[r²SCAN] Sc at the Σ13 (510)[001] symmetric tilt grain boundary in bcc Mo, one solute atom per 0.76 nm² (remark: this method missed its lab check): impurity segregation energy from substitutional solution in bulk molybdenum, energetically most favourable site (negative if bound) = -1.06 eV
[r²SCAN] Na-segregated Mo(001)/TiN(001) coincidence interface, substituting on the most compressed Mo site, one solute atom per 0.79 nm², matched at 8:9 surface cells, rotated by 45°, TiN strained by -0.7% and -0.7% (remark: not checked against measurements; an idealized interface, with no sites tried inside the TiN): impurity segregation energy with respect to the substitutional position in bulk Mo (negative = attractive) = -0.72 eV
[r²SCAN] Ni at the coincidence interface of Mo(110) with Ta-terminated WC-type TaN(0001), substituting on the most open Mo site, one solute atom per 1.05 nm², matched at 15:14 surface cells, rotated by 0.4°, TaN strained by 1.4% and -0.7% (remark: not checked against measurements; an idealized interface, with no sites tried inside the TaN): impurity segregation energy with respect to the substitutional position in bulk Mo (negative = attractive) = -0.20 eV